DFT results

| Crystal | Symmetry | Method | Energy of mixing from LaSi2TaO8 and LaGe2TaO8 in the I-4m2 structure [meV/atom] |
|---|---|---|---|
| LaSiGeTaO8 | #119 | DFT (PBEsol) | 11.69 |